DFT results

Formula	Space group	Functional	Remark	Result	lab value
indium gallium antimonide In2Ga3Sb5	Imm2, #44	LAK	-	calculated band gap 0.3 eV	Ga0.6In0.4Sb (alloy, F-43m): band gap 0.4 eV (polycrystal, 300 K, electrical and optical)
MoPt2Au2	P-3m1	EAM (force field)	-	shear modulus (Hill average) 32.14 GPa; Young's modulus (Hill average) 91.11 GPa; elastic constant C11 238.9 GPa; elastic constant C12 173.2 GPa; elastic constant C13 142.4 GPa; elastic constant C33 264.5 GPa	-
intermetallic La2Rh	R-3m, #166	HSE06	doubtful: it relaxed to a cell whose proportions differ from the given one's by over 8%	volume 33 Å³ per atom	-
GeInSbSe	P3m1	r²SCAN+D3(BJ)	-	lowest optical phonon at the zone centre (negative if imaginary) 41.27 cm⁻¹	-